crystal & case & functional & remark & result \\
\hline
Al2O3 on Si(001) & O atom (bonded to 3 Al at 1.87 to 1.90 Å; 5.0 Å from the defect's centre; 4.5 Å into the amorphous Al2O3 from the other interface) at an O vacancy (charge +2; 6.7 Å into the amorphous Al2O3 from the interface) in a stack & r2SCAN ΔSCF on HSE06 geometries & atoms' shifts narrowly missed their lab check; one small model of the interface; includes a wider rearrangement of the stack; atoms move off their sites & O 1s XPS peak shift toward higher binding energy from the average position inside the amorphous Al2O3 before the defect is introduced 0.80 eV \\
amorphous Al2O3 on amorphous InGaZnO4 & O atom (bonded to 3 Al at 1.79 to 1.82 Å; 4.4 Å from the defect's centre; 0.8 Å into the amorphous Al2O3 from the interface) at an O vacancy (charge 0; 5.1 Å into the amorphous Al2O3 from the interface) in a stack & PBEsol ΔSCF on HSE06 geometries & atoms' shifts narrowly missed their lab check; one small model of the interface & O 1s XPS peak shift toward higher binding energy from the average position inside the amorphous Al2O3 before the defect is introduced 0.08 eV; O 1s binding energy shift due to initial-state effects, relative to the line averaged over the interior of the amorphous Al2O3 before the defect is introduced 0.19 eV; O 1s final-state shift, referenced to the mean peak position in the interior of the pristine amorphous Al2O3 -0.11 eV \\
amorphous In-Ga-Zn oxide (In:Ga:Zn = 2:3:1) & O atom (of a hydroxyl; neighbours In at 2.29 Å (which has 6 O), In at 2.38 Å (5 O), In at 2.41 Å (6 O); H at 0.983 Å; 0.98 Å from the defect) at interstitial H (charge -1; as a hydroxyl; nearest metals Ga at 2.3 Å, In at 2.8 Å, In at 2.8 Å, In at 2.9 Å and Ga at 2.9 Å) & HSE06 ΔSCF on r2SCAN geometries & a learned potential made the glass; metals trap two of the electrons, and in HSE06 such forms are almost never as stable as charge +1; includes a lasting rearrangement of the glass; without the cell's charged background, about 0.2 eV higher per unit of positive charge & O 1s chemical shift in binding energy, referenced to the average of all O sites in the defect-free film 0.73 eV \\
TaN(001)/a-HfO2/TaN(001) (+4.8 O/nm²) & O atom (bonded to 1 Hf at 1.98 Å and 3 Ta at 2.06 to 2.49 Å; 1.1 Å from the defect's centre; 1.2 Å outside the electrode's outer plane) at an N vacancy (0.3 Å outside the electrode's outer plane) in a stack & LAK ΔSCF on r2SCAN geometries & atoms' shifts narrowly missed their lab check; one small model of the interface; the stack has a lower, rebuilt form; includes a wider rearrangement of the stack; atoms move off their sites; the shift's zero is unsure by a few tenths of an eV & O 1s BE shift (reference: mean peak position in defect-free amorphous HfO2, 3–5.5 Å from the metal) 0.20 eV \\
amorphous gallium zinc oxide with an atomic Ga:Zn ratio of 1:5 & O atom (of a hydroxyl; neighbours Zn at 2.01 Å (which has 4 O), Zn at 2.03 Å (4 O), Zn at 2.07 Å (4 O); H at 0.968 Å; 0.97 Å from the defect) at interstitial H (charge +1; as a hydroxyl; nearest metals Zn at 2.3 Å, Zn at 2.5 Å, Zn at 2.5 Å, Zn at 2.6 Å and Zn at 2.7 Å) & LAK ΔSCF on r2SCAN geometries & a learned potential made the glass; without the cell's charged background, about 0.2 eV higher per unit of positive charge & O 1s chemical shift in binding energy, referenced to the average of all O sites in the defect-free film 1.99 eV \\
amorphous In-Ga oxide (In:Ga = 2:1) & O atom (neighbours Ga at 2.01 Å (which has 5 O), In at 2.14 Å (5 O), In at 2.15 Å (6 O), In at 2.37 Å (6 O)), defect-free, quenched sample 4 & r2SCAN ΔSCF & not checked against measurements; a learned potential made the glass & O 1s chemical shift in binding energy, referenced to the average of all O sites in the defect-free film -0.13 eV \\
SiO2 film on Si3N4 & O atom (bonded to 2 Si at 1.64 to 1.65 Å with an angle of 115°; 4.7 Å from the defect's centre; 1.4 Å into the amorphous SiO2 from the interface) at an O vacancy (charge 0; 5.2 Å into the amorphous SiO2 from the interface) in a stack & r2SCAN ΔSCF on HSE06 geometries & atoms' shifts narrowly missed their lab check; one small model of the interface & E_B(O 1s, with defect) − E_B(O 1s, same atom without defect) 0.02 eV \\
amorphous Al2O3 capacitor with TiN(001) electrodes & O atom (bonded to 3 Al at 1.73 to 1.82 Å; 2.7 Å from the defect's centre; 3.8 Å into the amorphous Al2O3 from the electrode's outer plane) at interstitial O (1.9 Å into the amorphous Al2O3 from the electrode's outer plane) in a stack & LAK ΔSCF on r2SCAN geometries & atoms' shifts narrowly missed their lab check; one small model of the interface; the stack has a lower, rebuilt form; includes a wider rearrangement of the stack & E_B(O 1s, with defect) − E_B(O 1s, same atom without defect) -0.42 eV \\